Computed values

Formula, Space group, Case, Theory, Result, measured
scandium carbodiimide, "R-3c, #167", -, DFT-r2SCAN, theoretical density 2.35 g/cc; energy above the lowest-energy combination of other phases -66 meV per atom; cohesive energy per atom 6.29 eV per atom, -
CaLiN, "Pnma, #62", -, r2SCAN+rVV10, theoretical density 2.41 g/cc; energy above the lowest-energy combination of other phases -41 meV per atom; cohesive energy per atom 3.69 eV per atom, -
sodium azide, "R-3m, #166", -, DFT-r2SCAN, theoretical density 1.88 g/cc; energy above the lowest-energy combination of other phases -18 meV per atom; cohesive energy per atom 3.99 eV per atom, density = 1.853 g/cm³ (hexagonal)
InGeTe3, "P-31m, #162", -, r2SCAN+rVV10, theoretical density 5.94 g/cc; energy above the lowest-energy combination of other phases -25 meV per atom; cohesive energy per atom 3.11 eV per atom, -
Cs2(N3)Cl, P4/mbm, -, r2SCAN+rVV10, theoretical density 3.77 g/cc; energy above the lowest-energy combination of other phases 1 meV per atom; cohesive energy per atom 3.82 eV per atom, -
AlVMn2, "Fm-3m, #225", -, DFT-r2SCAN, theoretical density 5.62 g/cc; energy above the lowest-energy combination of other phases -32 meV per atom; cohesive energy per atom 4.04 eV per atom; density of states at the Fermi level 0.42 per eV per atom, -
Nb3NiS6, "P6322, #182", -, DFT-r2SCAN, theoretical density 5.04 g/cc; energy above the lowest-energy combination of other phases -9 meV per atom; cohesive energy per atom 5.36 eV per atom; density of states at the Fermi level 0.37 per eV per atom, density = 5.15 g/cm³ (X-ray)
In3Rh4Sc, "I4/mmm, #139", -, DFT-r2SCAN, theoretical density 10.13 g/cc; energy above the lowest-energy combination of other phases 0 meV per atom; cohesive energy per atom 4.84 eV per atom; density of states at the Fermi level 0.39 per eV per atom, -
GaSrAsO, "P63mc, #186", -, DFT-r2SCAN, theoretical density 4.97 g/cc; energy above the lowest-energy combination of other phases -87 meV per atom; cohesive energy per atom 4.39 eV per atom, -
1:2 ordered perovskite barium magnesium tantalate, -, -, DFT-r2SCAN, theoretical density 7.61 g/cc; cohesive energy per atom 6.60 eV per atom, "density = 7.637 g/cm³ (hexagonal perovskite, ceramic, X-ray density)"
Li3YBi2, P-3m1, -, rev-vdW-DF2, theoretical density 6.53 g/cc; energy above the lowest-energy combination of other phases -17 meV per atom; density of states at the Fermi level 0.06 per eV per atom, -
Nb2CoCa3O9, "P21/c, #14", -, r2SCAN+U, theoretical density 4.71 g/cc; energy above the lowest-energy combination of other phases -20 meV per atom, -
Mo3Cs2O10, "C2/c, #15", -, r2SCAN+U, theoretical density 4.04 g/cc; energy above the lowest-energy combination of other phases -9 meV per atom, -
CaF2-type platinum dialuminide, -, -, DFT-r2SCAN, theoretical density 8.04 g/cc; energy above the lowest-energy combination of other phases -30 meV per atom; cohesive energy per atom 5.25 eV per atom; density of states at the Fermi level 0.38 per eV per atom, density = 7.963 g/cm³ (X-ray)
CuPd2Ti2, "Cmcm, #63", nonmagnetic calculation, DFT-r2SCAN, theoretical density 8.27 g/cc; cohesive energy per atom 4.74 eV per atom; density of states at the Fermi level 0.763 per eV per atom, -
Cd3SiO5, P-43m, -, DFT-r2SCAN, theoretical density 6.35 g/cc; energy above the lowest-energy combination of other phases 89 meV per atom; cohesive energy per atom 4.23 eV per atom, -